Crystal & Symmetry & Theory & Bulk resistivity times mean free path along the axis where the product is largest [×10⁻¹⁶ Ω m²] & Transport spin polarisation [%] \\
\hline
MgPd8Pt2 & C2/m & r²SCAN & 11.5 & 12 \\